{"formula": "magnesium hafnium oxide (MgHf2O5)", "sg": "Cmcm", "case": "(Hf_Mg + Mg_Hf) defect complex, charge: 0", "xc": "DFT (r2SCAN)", "energy to exchange two nearby atoms [eV]": 0.71}
{"formula": "zirconium iridium boride (ZrIr3B4)", "sg": "P63/m", "case": "(B_Ir + Ir_B) defect complex, charge: 0", "xc": "DFT (r2SCAN)", "energy to exchange two nearby atoms [eV]": 1.25}
{"formula": "intermetallic Mn4Co11Ga5", "sg": "R-3m", "case": "(Co_Mn + Mn_Co) defect complex, charge: 0", "xc": "DFT (r2SCAN)", "energy to exchange two nearby atoms [eV]": -0.11}
{"formula": "rock salt magnesium sulfide", "case": "(Mg_S + S_Mg) defect complex, charge: 0", "xc": "DFT (r2SCAN)", "remark": "ends as another defect, in which an exchanged atom lies far from the site that it was given", "energy to exchange two nearby atoms [eV]": 10.52}